Calculated properties

the gas-phase ion-pair formation e⁻ + SnCl3(NCO) → SnCl2(NCO)⁺ + Cl⁻ + e⁻ by PBE0-D3(BJ)//ωB97X-D3(BJ) (remark: not checked against measurements) → thermochemical reaction threshold ΔE(0 K) 8.63 eV
the gas-phase dissociative electron attachment e⁻ + Ge(OMe) → Ge + OCH3⁻ by r2SCAN-D4//ωB97X-D3(BJ) (remark: not checked against measurements; an atom's spin-orbit lowering may be too small) → thermochemical reaction threshold ΔE(0 K) 2.21 eV
the gas-phase dissociative ionization e⁻ + SeCl(NEtMe) → SeCl⁺ + NEtMe + 2 e⁻ by CCSD(T)//ωB97X-D3(BJ) (remark: not checked against measurements) → thermochemical reaction threshold ΔE(0 K) 11.72 eV
the gas-phase dissociative ionization e⁻ + SiFClI2 → SiFClI⁺ + I + 2 e⁻ by ωB97M-V//ωB97X-D3(BJ) (remark: not checked against measurements) → thermochemical reaction threshold ΔE(0 K) 10.82 eV
gas-phase ion-pair formation e⁻ + As(iPr)Cl2 → AsCl2⁻ + iPr⁺ + e⁻ by r2SCAN-D4//ωB97X-D3(BJ) (remark: not checked against measurements; a ground state's spin is unsure) → thermochemical reaction threshold ΔE(0 K) 8.06 eV
the gas-phase dissociative ionization e⁻ + PHBr → PH⁺ + Br + 2 e⁻ by B2GP-PLYP-D3(BJ)//ωB97X-D3(BJ) (remark: not checked against measurements) → thermochemical reaction threshold ΔE(0 K) 12.73 eV
gas-phase dissociative electron attachment e⁻ + SnH3(iPr) → SnH3⁻ + iPr by ωB97M-V//ωB97X-D3(BJ) (remark: not checked against measurements) → thermochemical reaction threshold ΔE(0 K) 0.70 eV
the gas-phase dissociative electron attachment e⁻ + Ir(hfac)(CO)2 → Ir(CO)2 + hfac⁻, hfac: hexafluoroacetylacetonato by B2GP-PLYP-D3(BJ)//ωB97X-D3(BJ) (remark: not checked against measurements) → thermochemical reaction threshold ΔE(0 K) 0.82 eV
dissociative attachment process e + IrClBr2 → Cl⁻ + IrBr2 in the gas phase by PBE0-D3(BJ)//ωB97X-D3(BJ) (remark: not checked against measurements) → thermochemical reaction threshold ΔE(0 K) -0.88 eV
gas-phase ion-pair formation e⁻ + AlH(NMe3) → Al(NMe3)⁺ + H⁻ + e⁻ by CCSD(T)//ωB97X-D3(BJ) (remark: not checked against measurements) → thermochemical reaction threshold ΔE(0 K) 7.06 eV
gas-phase H2O⁺ formation via e⁻ + WOCl4(OH2) → WOCl4 + H2O⁺ + 2e⁻ by B2GP-PLYP-D3(BJ)//ωB97X-D3(BJ) (remark: not checked against measurements) → thermochemical reaction threshold ΔE(0 K) 13.11 eV
gas-phase dissociative electron attachment e⁻ + Cr(acac) → Cr + acac⁻, acac: acetylacetonato by ωB97M-V//ωB97X-D3(BJ) (remark: not checked against measurements) → thermochemical reaction threshold ΔE(0 K) 0.77 eV